{"formula": "α-Ga₂O₃", "sg": "R3̄c", "case": "B_O defect", "xc": "DFT-r2SCAN", "remark": "a lower state may be missing", "unpaired electron number in the q = +1 state": 0.0}
{"formula": "bare AlN (101̄0) substrate", "xc": "HSE06 ΔSCF on r2SCAN+rVV10 geometries", "remark": "its lab check passed, but had no case like this; its calibration, in a metal, may not carry over", "interior Al 2p3/2 BE (depth ≈ 4 Å, vs. E_vac, one-point calibration to experiment) [eV]": 77.40}
{"formula": "vacuum-separated ZrO₂ (111) slab containing 5 cation planes and constructed from the non-centrosymmetric orthorhombic structure (space group Pca2_1)", "case": "polar axis along c, 4 O per surface replaced by 2 F each, per 46 Å² cell", "xc": "r2SCAN+rVV10", "remark": "not checked against measurements", "bond length averaged over cation layer 1 counting inward from the face toward which the polarization points [Å]": 2.109, "bond length averaged over cation layer 2 counting inward from the face toward which the polarization points [Å]": 2.141, "bond length averaged over cation layer 3 counting inward from the face toward which the polarization points [Å]": 2.133, "bond length averaged over cation layer 4 counting inward from the face toward which the polarization points [Å]": 2.122, "bond length averaged over cation layer 5 counting inward from the face toward which the polarization points [Å]": 2.117}
{"formula": "amorphous In-Zn oxide (In:Zn = 1:2)", "case": "Zn atom (with a share of the trapped electrons; neighbours O at 1.95, 1.96 and 2.07 Å; nearest metal In at 2.58 Å; 3.04 Å from the defect) at interstitial H (charge -1; as a hydroxyl; nearest metals Zn at 2.3 Å, Zn at 2.4 Å, Zn at 2.5 Å, In at 2.8 Å and Zn at 3.0 Å)", "xc": "DFT-r2SCAN", "remark": "not checked against measurements; a learned potential made the glass; metals trap two of the electrons, and in HSE06 such forms are almost never as stable as charge +1; without the cell's charged background, about 0.2 eV higher per unit of positive charge; with the core hole its sign may differ", "Zn 1s binding energy shift without final-state effects, relative to the Zn average in the defect-free film [eV]": 0.58, "initial-state Zn 1s core-level binding energy shift relative to the same atom in the defect-free structure [eV]": 0.78}
{"formula": "HfO₂ with the monoclinic P21/c structure, Pb acceptors on 9.38% of the cation sublattice, O-site vacancies (4.69%) providing charge compensation", "case": "σ = 0, single SQS configuration, Hf₂₉Pb₃O₆₁", "xc": "r2SCAN+rVV10", "remark": "not checked against measurements", "mean optical dielectric constant": 4.84}
{"formula": "amorphous indium gallium zinc oxide with an atomic ratio of In:Ga:Zn = 2:1:2", "case": "O atom (bonded to 4 In; 3.58 Å from the defect) at an O vacancy holding one H (charge -1; as H on metal; the missing O was bonded to 3 In; nearest metals In at 2.1 Å, In at 2.1 Å, In at 2.2 Å, Ga at 3.3 Å and In at 3.3 Å)", "xc": "LAK on r2SCAN geometries", "remark": "such values missed their lab check; a learned potential made the glass; metals trap two of the electrons, and in HSE06 such forms are almost never as stable as charge +1", "nuclear quadrupole coupling constant C_Q of ¹⁷O [MHz]": -2.62}
{"formula": "titanium-doped HfO₂ in the polar Pca2_1 phase, Ti on 6.25% of cation sites", "case": "(111) thin film, in-plane biaxial strain -3%, one Hf₃₀Ti₂O₆₄ quasirandom supercell, homogeneous ferroelectric switching along the polar/spacer layer-exchange path", "xc": "DFT (LDA)", "remark": "not checked against measurements", "energy barrier for polarization reversal [meV per formula unit]": 47.1, "energy difference between the reversed and initial states at fixed dopant positions [meV per formula unit]": 0.0, "spontaneous polarization Ps (half the switched charge along c) [μC/cm2]": 64.2}
{"formula": "gas-phase ion-pair formation e⁻ + BEt2Cl → BEtCl⁺ + C2H5⁻ + e⁻", "xc": "PBE0-D3(BJ)//ωB97X-D3(BJ)", "remark": "not checked against measurements", "thermochemical reaction threshold ΔE(0 K) [eV]": 11.21}
{"formula": "pristine Cu(111)", "case": "Cl atom (in ClZn; bonded to Zn) of reacted ZnCl2 (split into ClZn (on Cu) and Cl (on Cu)), at a coverage of 1.14/nm²", "xc": "RPBE ΔSCF on r2SCAN+rVV10 geometries", "remark": "not checked against measurements; other products may be lower; a charge-transfer final state, so the main line may lie higher", "chemical shift of the chlorine 2p3/2 binding energy relative to chlorine bonded to zinc in ZnCl₂ vapour, corrected by adding the work function of the adsorbate-free surface [eV]": -3.60}
{"formula": "OH-terminated amorphous Al₂O₃ (7.2 OH nm⁻²)", "case": "reaction OH* + MeSH → SMe* + H2O (MeSH = methanethiol), A = 1.11 nm², P = 10 Pa", "xc": "transition-state theory on HSE06-D3(BJ)//r2SCAN+rVV10", "remark": "r2SCAN+rVV10 missed its lab check on sticking probabilities; no saddle was found; one patch of a glass that a learned potential made; the slab has a lower form", "log10 of the fraction of impinging molecules that react at 250 °C": -6.6}
{"formula": "interstitial O in amorphous InGaZnO4 (cooled at 3 K/ps)", "case": "at a site where it rests at charge 0 as a peroxide ion, with O bonded to Zn at 1.97 Å, Ga at 2.11 Å, In at 2.29 Å, and O bonded to Zn at 2.08 Å, Zn at 2.14 Å", "xc": "DD-PBE0", "remark": "a learned potential made the glass; not checked against measurements, and a related check on crystals missed; a single hole may be bound too weakly; one site in one model; includes a lasting rearrangement of the glass", "effective two-electron correlation energy (U_eff) [eV]": -0.45}
{"formula": "hydroxylated α-cristobalite SiO₂(101) with 4.9 single silanols per nm²", "case": "etch step (*CH2)SiF2(CH3) + HF(g) + H2O(g) → *CH3 + H2O(g) + SiF3(CH3)(g) (HF breaking the last Si-C back bond, with H2O as the proton's relay), 1.63 nm² supercell", "xc": "r2SCAN+rVV10", "Bader charge of the reacting C atom in the activated complex [e]": -1.42, "Bader charge of the reacting Si atom in the activated complex [e]": 3.20, "Bader charge of the reacting F atom in the activated complex [e]": -0.87, "Bader charge of the reacting O atom in the activated complex [e]": -1.14}
{"formula": "the reaction CH3C(C)CH3* → CH3C(C)CH2* + H* on Al/Ni-terminated NiAl(110)", "xc": "optB88-vdW//rev-vdW-DF2", "remark": "the same calculation in rev-vdW-DF2 missed its lab check; the surface itself rearranges", "barrier height from the adsorbed reactant to the transition state [eV]": 1.23}
{"formula": "hexagonal TaN", "sg": "P6̄m2", "case": "WC prototype, fully relaxed shear in the (101̄1)[1̄21̄0] slip system", "xc": "RPBE", "true shear stress at a shear strain of 19.2% [GPa]": 26.6, "true shear stress at a shear strain of 21% [GPa]": 25.3}
{"formula": "the reaction AlH(acac)* → AlH* + acac* on Ru(0001)", "case": "acac: acetylacetonate", "xc": "r2SCAN+rVV10//rev-vdW-DF2", "remark": "the same calculation in rev-vdW-DF2 missed its lab check", "barrier height from the adsorbed reactant to the transition state [eV]": 1.27}
{"formula": "oxidative attack of H₂O₂ on the Si–Ge bond of the Si(OH)₃–GeH₃ cluster model of SiGe in water", "case": "1 M etchant, 3 extra explicit solvent waters, competing path to the lowest found, oxidation in multiple steps", "xc": "ωB97M-V/C-PCM//B3LYP-D4", "remark": "this method missed its lab check; ωB97M-V's barriers for Ge and SiGe are far above those from measured etch rates", "overall free-energy barrier ΔG‡ (25 °C, largest climb from the reactants or any earlier minimum) [kJ mol⁻¹]": 93.0}
{"formula": "amorphous MoO₃ slab with a surface OH density of 4.1 per nm², modeling the native oxide on molybdenum", "case": "reaction C6H6N* + H* → aniline at a full inhibitor layer of aniline (bound by aniline + OH* → C6H6N* + H2O; 2.7 per nm²), surface cell area 1.46 nm²", "xc": "r2SCAN+rVV10", "remark": "this method missed its lab check on layers' densities and losses; a structure isn't fully relaxed; one patch of a glass that a learned potential made", "reaction energy ΔE, products fully separated [eV]": 0.67}
{"formula": "the gas-phase dissociation SeH(SiH3)⁻ → Se(SiH3)⁻ + H", "xc": "ωB97M-V//ωB97X-D3(BJ)", "remark": "not checked against measurements; the ion is at best metastable", "0 K dissociation energy [eV]": 0.33}
{"formula": "the gas-phase dissociation MoO(NMe2)2⁻ → MoO(NMe2)⁻ + NMe2", "xc": "ωB97M-V//ωB97X-D3(BJ)", "remark": "not checked against measurements", "0 K dissociation energy [eV]": 3.17}
{"formula": "vacuum-separated HfO₂ (010) slab containing 6 cation planes and constructed from the non-centrosymmetric orthorhombic structure (space group Pca2_1)", "case": "biaxially strained by -3%, bare surfaces, polar axis [001]", "xc": "one-shot HSE06 on r2SCAN+rVV10 orbitals and geometries", "remark": "this method missed its lab check; the k-mesh can miss a band edge", "ionisation energy from the bulk band edge (mean of both faces) [eV]": 8.87}
{"formula": "aqueous [Ga(OH)3-OSi(OH)3]⁻", "case": "before any attack on the bond shown by the dash", "xc": "ωB97M-V/SMD//B3LYP-D4", "remark": "continuum solvation is poor at so high a charge", "Ga-O Wiberg bond order (bond to the leaving group)": 0.57, "central Ga atomic charge (IAO) [e]": 1.35, "leaving O atom charge (IAO) [e]": -1.04, "HOMO energy level (E_HOMO) [eV]": -10.573, "LUMO energy (may be a diffuse state) [eV]": 0.499}
{"formula": "CH3CHO adsorbed on Mo(110)", "xc": "r2SCAN+rVV10//rev-vdW-DF2", "remark": "the same calculation in rev-vdW-DF2 missed its lab check on binding energies", "harmonic free energy of adsorption at 10 Pa and 200 °C [eV]": -1.08, "harmonic free energy of adsorption at 10 Pa and 300 °C [eV]": -0.81, "harmonic free energy of adsorption at 10 Pa and 400 °C [eV]": -0.54}
{"formula": "rutile TiO₂ with 1 Ti replaced by Gd and 1 interstitial hydrogen in a supercell of 8 formula units", "case": "lowest-energy arrangement identified, zero stress, space group P1, ideal rutile cell setting with a ≤ b", "xc": "DFT (LDA)", "remark": "the same calculation in r2SCAN+rVV10 missed its lab check; the cell is polar, so this may be a frozen ferroelectric's response; undoped rutile TiO2 comes out much too soft", "frequency of the soft mode polarized along a [1/cm]": 197, "frequency of the b-polarised soft phonon [1/cm]": 197, "c-axis soft-mode frequency [1/cm]": 111, "soft-mode fraction of the ionic dielectric constant along a": 0.15, "fraction of the b-axis ionic permittivity due to the soft mode": 0.19, "c-axis soft-mode contribution normalized to the c-axis ionic dielectric constant": 0.30}
{"formula": "SrAs3", "sg": "C2/m", "case": "r2SCAN structure, axes c < b < a", "xc": "PBEsol + Boltzmann transport with a constant mean free path", "remark": "not checked against measurements; without dispersion, so weakly bound layers or chains may lie too far apart", "three-axis average of the transverse orbital MR at a field-mean free path product of 100 T nm [%]": 3.7, "three-axis average of the transverse orbital MR at a field-mean free path product of 1000 T nm [%]": 130, "longitudinal orbital MR ratio [ρ(B) − ρ(0)]/ρ(0) at Bℓ = 100 T nm, three-axis mean [%]": 1.5, "longitudinal orbital MR ratio [ρ(B) − ρ(0)]/ρ(0) at Bℓ = 1000 T nm, three-axis mean [%]": 20}